First-principles data

* SnGeSi in Imm2: DFT (PBEsol) electronic DOS in a window of about ±0.2 eV centered on the Fermi energy 0.092 states/eV per atom
* ordered Hf0.5Ti0.5C (10-10) in R-3m, t_film = 5.5 Å: DFT (PBEsol) electronic DOS in a window of about ±0.2 eV centered on the Fermi energy 0.654 states/eV per atom
* Fe4Ni, slab model of the (001) surface, with a thickness of about 7 Å: DFT (PBEsol) electronic DOS in a window of about ±0.2 eV centered on the Fermi energy 1.340 states/eV per atom, spin polarization near E_F -74.14 %, largest local spin magnetic moment μ_spin 2.908 Bohr magnetons
* Mn2B (101) in I4/mcm, t_film = 6.4 Å: BLYP (remark: doubtful) electronic DOS in a window of about ±0.2 eV centered on the Fermi energy 1.323 states/eV per atom
* TiRuSi in Pnma, (001) surface, 3.6 Å film: DFT (PBE) electronic DOS in a window of about ±0.2 eV centered on the Fermi energy 1.030 states/eV per atom
* VMn (110) in Pm-3m, t_film = 8.0 Å: LDA (VWN) (remark: doubtful) electronic DOS in a window of about ±0.2 eV centered on the Fermi energy 1.056 states/eV per atom
* Mo3Ni in Pm-3m: DFT (PBEsol) electronic DOS in a window of about ±0.2 eV centered on the Fermi energy 0.812 states/eV per atom
* CoSn2 (101) in I4/mcm, t_film = 10.2 Å: DFT (PBE) electronic DOS in a window of about ±0.2 eV centered on the Fermi energy 0.748 states/eV per atom
* PtAuSn2 (11-20) in P-3m1, t_film = 4.3 Å: DFT (PBE) electronic DOS in a window of about ±0.2 eV centered on the Fermi energy 0.333 states/eV per atom
* NbSTe in R3m, free-standing 2D crystal, 1-layer: vdW-DF-C09 electronic DOS in a window of about ±0.2 eV centered on the Fermi energy 1.164 states/eV per atom
* Ga, slab model of the (0001) surface, ~12 Å thick, outermost Ga replaced by In: r2SCAN+D4 (remark: doubtful) electronic DOS in a window of about ±0.2 eV centered on the Fermi energy 0.524 states/eV per atom
* Ni3Al4 (001) in C2/m, t_film = 13.6 Å: DFT (PBEsol) electronic DOS in a window of about ±0.2 eV centered on the Fermi energy 0.530 states/eV per atom